DFT results

At the r2SCAN+D3(BJ) level, a nanosheet of Hf1 S6 Ta1 Zr1 (space group P312, #149) (layer number N = 1) shows a N(E) within ~0.2 eV of E$_F$ of 0.419 states/eV per atom.

At the HSE06 level, the (11-20) surface of C2 Sn2 Ta3 Ti1 (space group P3m1, #156) (thickness t = 6.4 Å) shows a workfunction of 4.09 eV.

At the HSE06 level, Al1 Sr1 (space group P6$_3$/mmc, #194) (remark: doubtful: it includes the strain energy of another functional's geometry) shows a formation energy per atom of -0.22 eV atom⁻¹.

According to LDA, a neutral Nb antisite on the Hf site in C3 Hf2 Nb1 (space group I4/mmm, #139) (periodic cell with 30 atoms) has a N(E) within ~0.4 eV of E$_F$ of 0.268 states/eV per atom.

According to PBEsol, As5 Ba6 H6 Mg6 P1 (space group P31m, #157) has a volume per atom of 21.2 Å3/atom.

According to vdW-DF2, CsTiO6I (space group P312) has a conduction-band effective mass of 0.81 m0.

At the HSE06 level, Sc2PBi (space group R3m) shows a N(E) within ~0.2 eV of E$_F$ of 0.568 states/eV per atom and a mean carrier speed at the Fermi energy of 4.419 10⁵ m/s.

At the r2SCAN+D3(BJ) level, Si replacing Ga (site 3 of 6) in As1 Ga3 N2 (space group P3m1, #156) (1/18 substitution) shows a N(E) within ~0.4 eV of E$_F$ of 0.138 states/eV per atom.

At the r²SCAN level, a neutral In monovacancy (site 2 of 2) in In2 Mg1 O6 V1 (space group R3, #146) (supercell size: 40 atoms, reference: pure elements) (remark: doubtful: the reference from which the result counts may be unsound) shows an E$_{form}$ of 2.30 eV.

According to PBEsol, Hf4Ti4Al15Ga (space group Cm) (far pair) has a N(E) within ~0.4 eV of E$_F$ of 0.430 states/eV per atom and a pair binding energy (negative = bound) of -0.011 eV.

At the MS0 level, a neutral Ga monovacancy in ordered In$_{0.5}$Ga$_{0.5}$As (space group P-4m2, #115) (supercell size: 32 atoms, reference: pure elements) (remark: doubtful: it includes the strain energy of another functional's geometry) shows an E$_{form}$ of 3.45 eV.

According to HSE06, the (11-20) surface of Hf2 Sc1 Zr4 (space group R-3m, #166) (thickness t = 6.4 Å) has a calculated energy gap of 0.00 eV.